{"compound": "amorphous Si3N4 surface terminated with 4.3 NH2 and 4.3 NH per nm²", "system": "etch step (*N)2(*NH)Si(OH) + H2O(g) → (*N)2Si(OH)2···*NH2 (H2O adding across the Si-N back bond (to *NH)), at the Si that starts bonded to O at 1.64, N at 1.71, N at 1.79 and N at 1.86 Å, 1.16 nm² cell", "method": "HSE06-D3(BJ)//r2SCAN+rVV10", "remark": "one patch of a glass that a learned potential made; one site of one small amorphous model; other bonds change too; the surface is metastable, as it has a lower form", "calculated gap between the highest occupied and lowest unoccupied levels of the thin slab at the TS, including surface states [eV]": 4.53}
{"compound": "fluorinated (001) surface of monoclinic HfO2 with a bridging F coverage of 7.6 nm⁻²", "system": "C atom (in C2H5O; bonded to 2 H, O and C) of reacted Si(OEt)4 (split into C6H15O3Si (on Hf and O) and C2H5O (on Hf)), coverage 0.95 per nm²", "method": "r2SCAN ΔSCF on r2SCAN+rVV10 geometries", "remark": "its lab check passed, but had no case like this; one of several forms of this termination; the surface is metastable, as it has a lower form; other products may be lower", "C 1s binding energy (referenced to the vacuum level of the adsorbate-free surface, calibrated to one measured line) [eV]": 291.49}